Within r2SCAN+rVV10, BiAu3I6 (R3, no. 146) is found to have a B0 of 17 GPa, a G of 7 GPa and a Young modulus of 17 GPa.
zircon-type TaBO4 was studied in r²SCAN, where its B0 equals 299 GPa, its G equals 171 GPa and its Young modulus equals 432 GPa.